Q: What does r2SCAN+rVV10 give for MgTiSb₂F₁₂ (space group #143)?
A: The theoretical band gap E_g is 4.0 eV.